Calculated properties

Task: estimate the HSE06 result for a (1 1 0)-oriented AlF₅Mn surface (Cmcm, #63) (outermost layer 2 F, subsurface Al, from the bulk band edges).
Answer: ionization potential (IP) 7.8 eV